Simulation summary

formula  symmetry  theory  result
SrPd2In2 intermetallic  C2/m  r²SCAN  imaginary part of the dielectric constant due to interband transitions at 3 eV 5.8; imaginary part of the dielectric constant due to interband transitions at 5 eV 4.5
hafnium iridium aluminum germanide Hf3IrAl3Ge2  P-62m  r²SCAN  imaginary part of the dielectric constant due to interband transitions at 0.5 eV 45; imaginary part of the dielectric constant due to interband transitions at 0.75 eV 39; imaginary part of the dielectric constant due to interband transitions at 1 eV 23; imaginary part of the dielectric constant due to interband transitions at 1.25 eV 16; imaginary part of the dielectric constant due to interband transitions at 1.5 eV 20; imaginary part of the dielectric constant due to interband transitions at 2 eV 26
Pt6AuZn5 intermetallic  Immm  r²SCAN  imaginary part of the dielectric constant due to interband transitions at 0.5 eV 61; imaginary part of the dielectric constant due to interband transitions at 0.75 eV 34; imaginary part of the dielectric constant due to interband transitions at 1 eV 18; imaginary part of the dielectric constant due to interband transitions at 1.25 eV 16; imaginary part of the dielectric constant due to interband transitions at 1.5 eV 16; imaginary part of the dielectric constant due to interband transitions at 2 eV 17
LiEu2Ge3  Pnnm  r²SCAN  imaginary part of the dielectric constant due to interband transitions at 3 eV 12; imaginary part of the dielectric constant due to interband transitions at 5 eV 8.4